Task: estimate the ωB97M-V//ωB97X-D3(BJ) result for the gas-phase dissociative electron attachment e⁻ + GaMe(NCO) → Ga(NCO) + CH3⁻ (remark: not checked against measurements).
Answer: thermochemical threshold Eth(0 K) 0.82 eV